unsaturated bond on a Si atom bonded to three O atoms, close to the interface of SiO₂ on Si₀.₅Ge₀.₅(001) strained to match Si, 3.6 Å into the amorphous SiO2 from interface 2, total charge 0, reaction: Si• + NH3 → Si-NH2 + H by RPBE (remark: one path at one site in one model; the bonds that change differ from those named; an end point may not be fully relaxed; the products have a lower arrangement; not checked against measurements) → relative energy of the final state (zero: separated neutral dangling bond and NH₃ gas molecule) 0.50 eV
Si dangling bond back-bonded to three Si atoms near the Al₂O₃/Si(001) interface, 0.5 Å into the Si from interface 2, the lower (001) face of Si against Al2O3, total charge 0, reaction: Si• + NH3 → Si-NH2 + H by DFT (r2SCAN) (remark: one path at one site in one model; the bonds that change differ from those named; the end is hardly a minimum; the products have a lower arrangement; not checked against measurements) → relative energy of the final state (zero: separated neutral dangling bond and NH₃ gas molecule) 0.53 eV
Si dangling bond with two Si and one O back bonds near the Si(001)/HfO₂ interface, 0.4 Å into the Si from interface 1, the upper (001) face of Si against HfO2, total charge 0, reaction: Si• + NH3 → Si-NH2 + H by HISS (remark: one path at one site in one model; the bonds that change differ from those named; the released atom ends up bonded, not free; the products have a lower arrangement; not checked against measurements) → relative energy of the final state (zero: separated neutral dangling bond and NH₃ gas molecule) 0.41 eV